When an O atom (in CH3O3S; bonded to S, and to Si of the surface) of the adsorbed product of the step OH* + MeSO3H → O3SMe* + H2O on α-cristobalite SiO2(101) with 4.9 single silanols per nm² (coverage 0.61 per nm²) is calculated with r2SCAN ΔSCF on r2SCAN+rVV10 geometries (remark: not checked against measurements; the product may have lower forms), the O 1s binding energy minus that of O bonded to S in gaseous CH3SO3H is 0.89 eV, the initial-state part of the O 1s shift (relative to O bonded to S in gaseous MeSO3H) is 1.92 eV and the final-state (screening) part of the O 1s shift (relative to O bonded to S in gaseous MeSO3H) is -1.03 eV.
When Br replacing O (Br_O) in alpha-Al2O3 (space group R-3c) (charge +1, atom: O with 4 Al at 1.75 to 2.07 Å, 3.9 Å from the defect) is calculated with HSE06 ΔSCF on r2SCAN geometries (remark: such values missed their lab check), the O 1s core-level shift relative to the perfect crystal is 0.78 eV.